Simulation summary

Within DD-PBE0 on HSE06 geometries, the F_O–V_O complex in m-zirconium(IV) oxide (charge 0, spin 1/2, on the O site with 4 Zr at a mean 2.21 Å and the O site with 3 Zr at a mean 2.09 Å, about C1 symmetry, nucleus: Zr with 6 O at 2.09 to 2.26 Å, 3.34 Å from the atom with the most spin) (remark: hardly checked against measurements for such a metal; much of the isotropic part may be the PAW potential's error; the isotropic part is numerically unsure by about 3 MHz; the orbital term is left out, and may be large; the isotropic part lacks core polarization) is found to have an isotropic ⁹¹Zr hyperfine coupling a of 24.0 MHz.
An O atom (of a hydroxyl; neighbours Zn at 2.03 Å (which has 4 O), Zn at 2.05 Å (4 O), In at 2.15 Å (5 O); H at 0.969 Å; 0.97 Å from the defect) at an O vacancy holding two H (charge +2; as one H on metal and a hydroxyl; the missing O was bonded to 2 Ga and 1 Zn; nearest metals Ga at 1.8 Å, Zn at 2.0 Å, Ga at 2.7 Å, Zn at 3.1 Å and Zn at 3.6 Å) in underdense amorphous InGaZnO4 of density 5.24 g/cm³ was studied in HSE06 ΔSCF on r²SCAN geometries (remark: a learned potential made the glass; without the cell's charged background, about 0.2 eV higher per unit of positive charge), where its core-level O 1s binding-energy shift (relative to its element's mean in the defect-free film) equals 1.99 eV.
Within RPBE//r²SCAN+rVV10, the reaction C4H9S* + H2 → BuSH + H* at a full inhibitor layer of butanethiol (bound by BuSH → C4H9S* + ½ H2; 5.7 per nm²) on bare Ru(0001) slab (A = 1.57 nm² per cell) (remark: r2SCAN+rVV10 missed its lab check on layers' densities and losses) is found to have a reaction energy (from the separated reactants to the adsorbed products) of 0.91 eV, a reaction energy (from the separated reactants to the separated products) of -0.63 eV and a desorption energy of the gaseous product of -1.54 eV.
Within transition-state theory on optB88-vdW//r²SCAN+rVV10, the reaction O-H* + HfCp2Me2 → O-Hf(C5H5)2Me* + CH4 (HfCp2Me2 = bis(cyclopentadienyl)dimethylhafnium) at a full inhibitor layer of trimethoxy(propyl)silane (bound by Si(nPr)(OMe)3 + H* → SiC5H13O2* + CH4O; 2.8 per nm²) on amorphous SiO2 with 4.1 OH per nm² (1.45 nm² cell, gas at 10 Pa) (remark: not checked against measurements; from a constrained structure, not a true saddle; one patch of a glass that a learned potential made; the slab has a lower form; with estimated vibrations) is found to have a log10 of the rate constant of the reaction from the adsorbed state in s⁻¹ (250 °C) of -33.1.